Simulation summary

SrAuBi [P63/mmc]
functional: r²SCAN+rVV10
CIELAB lightness L*: 79
CIE 1976 a* coordinate: 1
b* coordinate in CIELAB colour space: 0.00
C*: 1

GePoO4 [I41/amd]
functional: r²SCAN
electron DOS effective mass: 2.5 m₀
N_C (300 K): 9.9e+19 cm⁻³
energy offset of the second conduction band from the first: 0.72 eV
valence-band hole effective mass: 0.77 m₀
effective hole mass for density of states calculations: 3.1 m₀
valence band effective density of states N_v at room temperature: 1.3e+20 cm⁻³